[r²SCANh] stannite Cu2CdSnTe4 (remark: doubtful): calculated maximum gap around the Fermi energy = 0.680 eV
[DFT-r2SCAN] Hg2Zn3Se3Te2 in Cm: electron band mass = 0.05 m₀